DFT results

LAK on r2SCAN geometries predicts that an In atom (bonded to 5 O; 3.89 Å from the defect) at an O vacancy holding one H (charge -1; as H on metal; the missing O was bonded to 1 In, 1 Ga and 1 Zn; nearest metals In at 1.6 Å, Ga at 1.7 Å, Zn at 2.5 Å, Zn at 2.7 Å and Ga at 3.7 Å) in a-InGaZnO4 (remark: such values missed their lab check, which had only other elements; a learned potential made the glass; metals trap two of the electrons, and in HSE06 such forms are almost never as stable as charge +1) has a quadrupole coupling C_Q of ¹¹⁵In of -160 MHz.
LAK on r2SCAN geometries predicts that an In atom (with a share of the trapped electrons; neighbours O at 2.25, 2.25, 2.30 and 2.39 Å; nearest metal In at 3.01 Å; 3.86 Å from the defect) at interstitial H (charge -1; as a hydroxyl; nearest metals Ga at 2.5 Å, Zn at 2.7 Å, In at 2.7 Å, Zn at 3.1 Å and In at 3.2 Å) in amorphous phase of In-Ga-Zn-O with 4:1:1 cation stoichiometry (remark: such values missed their lab check, which had only other elements; a learned potential made the glass; it may ionize in a larger cell; metals trap two of the electrons, and in HSE06 such forms are almost never as stable as charge +1) has a quadrupole coupling C_Q of ¹¹⁵In of 184 MHz and a field-gradient asymmetry η of 0.85.
LAK on r2SCAN geometries predicts that an In atom (bonded to 6 O; 2.85 Å from the defect) at interstitial H (charge +1; as a hydroxyl; nearest metals In at 2.6 Å, In at 2.6 Å, In at 2.7 Å, In at 2.8 Å and In at 2.8 Å) in amorphous In-Zn-O with In:Zn = 1:1 (remark: such values missed their lab check, which had only other elements; a learned potential made the glass; includes a lasting rearrangement of the glass) has a quadrupole coupling C_Q of ¹¹⁵In of 287 MHz.
HSE06 on r2SCAN geometries gives an In atom (bonded to 6 O and 1 H; to 6 O without the defect; 2.44 Å from the defect) at interstitial H (charge -1; as H on metal; nearest metals Zn at 1.6 Å, In at 2.0 Å, In at 2.4 Å, Zn at 2.8 Å and Ga at 3.7 Å) in amorphous phase of In-Ga-Zn-O with 2:1:1 cation stoichiometry (remark: such values missed their lab check, which had only other elements; a learned potential made the glass; usually not the lowest form at this charge; includes a lasting rearrangement of the glass) a quadrupole coupling C_Q of ¹¹⁵In of 221 MHz.
DFT (r2SCAN) gives an In atom (with a share of the trapped electrons; neighbours O at 2.11, 2.13 and 2.25 Å; nearest metal Zn at 2.76 Å; 2.4 Å from the defect) at interstitial H (charge -1; as a hydroxyl; nearest metals Zn at 2.2 Å, In at 2.4 Å, In at 2.6 Å, In at 2.7 Å and Ga at 3.0 Å) in amorphous phase of In-Ga-Zn-O with 3:1:2 cation stoichiometry (remark: such values missed their lab check, which had only other elements; a learned potential made the glass; metals trap two of the electrons, and in HSE06 such forms are almost never as stable as charge +1) a quadrupole coupling C_Q of ¹¹⁵In of -410 MHz and a field-gradient asymmetry η of 0.50.
LAK on r2SCAN geometries predicts that an In atom (bonded to 5 O; 3.88 Å from the defect) at an O vacancy (charge +2; the missing O was bonded to 1 In and 2 Ga; nearest metals Ga at 1.8 Å, Ga at 2.2 Å, In at 2.7 Å, Ga at 3.5 Å and Ga at 3.5 Å) in amorphous In-Ga-O with In:Ga = 1:2 (remark: such values missed their lab check, which had only other elements; a learned potential made the glass; includes a lasting rearrangement of the glass) has a quadrupole coupling C_Q of ¹¹⁵In of -214 MHz.
HSE06 on r2SCAN geometries gives an In atom (bonded to 6 O at 2.13 to 2.29 Å) in amorphous phase of In-Ga-Zn-O with 10:1:1 cation stoichiometry (defect-free, quenched sample 2) (remark: such values missed their lab check, which had only other elements; a learned potential made the glass) a quadrupole coupling C_Q of ¹¹⁵In of 160 MHz.
DFT (r2SCAN) gives an In atom (bonded to 5 O; 3.60 Å from the defect) at interstitial H (charge +1; as a hydroxyl; nearest metals Zn at 2.4 Å, Zn at 2.5 Å, Zn at 2.6 Å, In at 2.8 Å and In at 3.6 Å) in amorphous phase of In-Ga-Zn-O with 4:2:3 cation stoichiometry (remark: such values missed their lab check, which had only other elements; a learned potential made the glass; includes a lasting rearrangement of the glass) a quadrupole coupling C_Q of ¹¹⁵In of -285 MHz and a field-gradient asymmetry η of 0.28.
HSE06 on r2SCAN geometries predicts that an In atom (bonded to 5 O; 3.97 Å from the defect) at an O vacancy holding one H (charge +1; as H on metal; the missing O was bonded to 3 In; nearest metals In at 2.1 Å, In at 2.3 Å, In at 3.1 Å, In at 3.7 Å and In at 3.9 Å) in a-In2O3 (remark: such values missed their lab check, which had only other elements; a learned potential made the glass; includes a lasting rearrangement of the glass) has a quadrupole coupling C_Q of ¹¹⁵In of 302 MHz.
DFT (r2SCAN) gives an In atom (neighbours O at 2.05, 2.06, 2.28, 2.34 and 2.55 Å; H at 1.88 Å; nearest metal In at 3.19 Å; 1.8 Å from the defect) at an O vacancy holding two H (charge +2; as one H on metal and a hydroxyl; the missing O was bonded to 3 In; nearest metals In at 1.8 Å, In at 2.2 Å, In at 2.3 Å, In at 3.7 Å and In at 3.7 Å) in amorphous In-Ga-O with In:Ga = 3:1 (remark: such values missed their lab check, which had only other elements; a learned potential made the glass) a quadrupole coupling C_Q of ¹¹⁵In of -313 MHz and a field-gradient asymmetry η of 0.84.
LAK on r2SCAN geometries predicts that an In atom (bonded to 5 O at 2.09 to 2.21 Å) in amorphous phase of In-Ga-Zn-O with 5:1:3 cation stoichiometry (defect-free, quenched sample 1) (remark: such values missed their lab check, which had only other elements; a learned potential made the glass) has a quadrupole coupling C_Q of ¹¹⁵In of 248 MHz.
HSE06 on r2SCAN geometries predicts that an In atom (bonded to 6 O; 2.55 Å from the defect) at interstitial H (charge +1; as a hydroxyl; nearest metals Ga at 2.5 Å, Ga at 2.5 Å, In at 2.6 Å, Ga at 2.7 Å and In at 3.1 Å) in amorphous phase of In-Ga-Zn-O with 2:2:1 cation stoichiometry (remark: such values missed their lab check, which had only other elements; a learned potential made the glass) has a quadrupole coupling C_Q of ¹¹⁵In of -364 MHz.
LAK on r2SCAN geometries predicts that an In atom (bonded to 5 O; 3.85 Å from the defect) at an O vacancy holding one H (charge +1; as H on metal; the missing O was bonded to 1 In, 1 Ga and 1 Zn; nearest metals Ga at 1.8 Å, Zn at 2.0 Å, In at 2.5 Å, Zn at 3.3 Å and In at 3.8 Å) in amorphous In-Ga-Zn oxide (In:Ga:Zn = 5:1:6) (remark: such values missed their lab check, which had only other elements; a learned potential made the glass) has a quadrupole coupling C_Q of ¹¹⁵In of 320 MHz.
r2SCAN with semicore states predicts that an In atom (bonded to 6 O at 2.09 to 2.50 Å) in amorphous phase of In-Ga-Zn-O with 3:1:1 cation stoichiometry (defect-free, quenched sample 4) (remark: such values missed their lab check, which had only other elements; a learned potential made the glass; the sign means little, as η is near 1) has a quadrupole coupling C_Q of ¹¹⁵In of 205 MHz.
HSE06 on r2SCAN geometries gives an In atom (bonded to 5 O at 2.10 to 2.29 Å) in amorphous In-Ga-O with In:Ga = 1:1 (defect-free, quenched sample 3) (remark: such values missed their lab check, which had only other elements; a learned potential made the glass) a quadrupole coupling C_Q of ¹¹⁵In of 421 MHz.